Simulation summary

[PBEsol+DMFT] Ba2 N4 Ti1 Zr1 (P4mm): theoretical E_g = 1.6 eV
[DFT (PBEsol)] tin diselenide (I4̄2d), -4.5% [110] uniaxial strain (remark: doubtful: it relaxed to a cell whose proportions differ from the given one's by over 8%; without LO-TO splitting): ω_max(Γ) = 237 1/cm
[r2SCAN+rVV10] Bi4 S3 Sb2 (P3̄m1): effective mass of electrons = 0.11 mₑ
[HSE03] Mg2 Se1 Te1 (I4̄2d), +0.75% equibiaxial strain in (100): theoretical E_g = 3.0 eV